Calculations on alpha-LiGaO2 (space group R-3m) with MACE-MPA-0 (machine-learned potential) yield a relative energy vs. the Pna21 polymorph of 59.66 meV per atom.
With MACE-MPA-0 (machine-learned potential), we obtain for stishovite (SiO$_{2}$) (space group P4$_{2}$/mnm, tetragonal) a relative energy vs. the Pna21 polymorph of 207.0 meV per atom.
Calculations on Al$_{2}$O$_{3}$ (space group R3m, rhombohedral) with rigid-ion Morse (force field) yield a relative energy vs. the Pna21 polymorph of 105.1 meV per atom.
Calculations on MgGeN$_{2}$ (space group I-42d, tetragonal) with LAK yield a relative energy vs. the Pna21 polymorph of 26.46 meV per atom.
Calculations on ZnGeN$_{2}$ (space group P2$_{1}$/c, monoclinic) with PET-OMat-S (machine-learned potential) yield a relative energy vs. the Pna21 polymorph of 69.98 meV per atom.
Calculations on MgSiN$_{2}$ (space group R-3m, rhombohedral) with revPBE yield a relative energy vs. the Pna21 polymorph of 306.4 meV per atom.
With DFT-LDA, we obtain for ZnCl$_{2}$ (space group I-42d, tetragonal) a relative energy vs. the Pna21 polymorph of -2.60 meV per atom.
With DFT (PBEsol), we obtain for LiInSe$_{2}$ (space group P4/mmm, tetragonal) (remark: doubtful: it includes the strain energy of another functional's geometry) a relative energy vs. the Pna21 polymorph of 113.0 meV per atom.
Calculations on MgSiP2 (space group R-3m) with revPBE (remark: doubtful: it includes the strain energy of another functional's geometry) yield a relative energy vs. the Pna21 polymorph of 242.4 meV per atom.
With DFT (PBEsol), we obtain for Sc$_{2}$O$_{3}$ (space group C2/m, monoclinic) a relative energy vs. the Pna21 polymorph of -13.84 meV per atom.